## spinel zinc cobaltite
DFT (LDA) results
remark: the highest of several
LO phonon at Γ: 668 cm⁻¹

## brucite magnesium hydroxide
revPBE+D3 results
remark: the highest of several in any direction
LO phonon at Γ: 3767 cm⁻¹

## rock-salt lanthanum monosulfide
PBE+D3 results
remark: the same as its TO mode, since it is a metal in this method
LO phonon at Γ: 267 cm⁻¹

## Li2GeO3 (lithium metagermanate) (space group No. 36)
DFT-HSE06 results
remark: the highest of several in any direction
LO phonon at Γ: 912 cm⁻¹

## osbornite (titanium nitride)
RPBE results
remark: the same as its TO mode, since it is a metal in this method
LO phonon at Γ: 488 cm⁻¹

## Li3NiCoMnO6 (space group No. 5)
HSE06+D3 results
remark: the highest of several in any direction
LO phonon at Γ: 734 cm⁻¹